First-principles data

At the r2SCAN+U level, triclinic MnVP<sub>2</sub>O<sub>8</sub>F<sub>2</sub> (P-1) shows an average volume per atom of 11.9 A^3/atom. According to DFT-r2SCAN, orthorhombic Hf<sub>2</sub>TaCo<sub>2</sub> intermetallic (Immm) has an average volume per atom of 16.4 A^3/atom.